First-principles data

Crystal; Space group; Method; Density [g/cm³]; Energy above competing phases [meV/atom]; Cohesive energy [eV/atom]; States at Fermi level [per eV per atom]
OsO₂Br₂; I4/mmm; r²SCAN+rVV10; 6.17; 15; 4.12; 0.67